Simulation summary

* freestanding anatase (I41/amd) TiO2 (001) slab with 6 cation layers, clean slab: one-shot HSE06 on r2SCAN+rVV10 orbitals and geometries (remark: not checked against measurements; these methods wrongly put other TiO2 phases below rutile) energy difference ΔE relative to the bulk tetragonal rutile (P42/mnm) phase 231.0 meV per cation, energy of the bulk counterpart above bulk rutile (P42/mnm) -90.5 meV per cation
* the reaction CCC* → C2* + C* on Al/Sc-terminated Al3Sc(111): harmonic transition-state theory on rev-vdW-DF2 (remark: this method missed its lab check on barriers) log10(k_1/s⁻¹), forward step, T = 200 °C 2.3, log10(k_1/s⁻¹), forward step, T = 300 °C 4.2, log10(k_1/s⁻¹), forward step, T = 400 °C 5.6